DFT results

Compound & Space group & Functional & Remark & Result \\
\hline
hafnium tantalum niobium nitride Hf4TaNb3N4 & No. 107 & r2SCAN+SOC & - & V/N 14.1 Å^3/atom \\
Ti-W-Ni compound Ti3WNi2 & No. 123 & PET-OMat-S (machine-learned potential) & without LO-TO splitting & maximum zone-center phonon frequency (no LO-TO splitting) 287 cm^-1 \\